compound & system & functional & remark & ¹⁷O NMR quadrupolar coupling parameter C_Q [MHz] \\
\hline
a-InGaZnO$_{4}$ & O atom (bonded to 4 In; 3.58 Å from the defect) at an O vacancy (charge 0; the missing O was bonded to 1 In, 1 Ga and 1 Zn; nearest metals In at 1.8 Å, Zn at 1.9 Å, Ga at 2.3 Å, In at 2.9 Å and In at 3.5 Å) & LAK on r²SCAN geometries & such values missed their lab check; a learned potential made the glass & -2.37 \\